Simulation summary

Calculations on CaNi2P4 (space group I4/mmm) with AM05 yield an average DOS within approximately ±0.2 eV of the Fermi level of 0.277 states/eV per atom.

With DFT-r2SCAN, we obtain for SrLi2GeS2Se2 (space group C2) (+2% biaxial strain parallel to (001)) a maximum distance from Sr to its first-shell neighbors of 3.330 Å and a strain along the (001) plane normal of -1.275 %.

Calculations on Ca2AuO2Br (space group R-3m) with DFT-PBEsol yield a bulk modulus B0 of 63 GPa.

Calculations on BaAgIBr2 (space group C2/m) with DFT-r2SCAN yield a static εr of 8.1.